| Formula | Space group | Case | Functional | Remark | Result |
|---|---|---|---|---|---|
| LaPtIn3 | I4mm | +1% biaxial strain in the (001) plane | HSE | without LO-TO splitting | highest phonon wavenumber at q = 0 (without LO–TO splitting) 192 cm⁻¹ |
| monoclinic Sr6SeTe3S2 | C2 | - | PET-MAD-S 1.6 (machine-learned potential) | - | mean atomic volume 32.9 Å3/atom |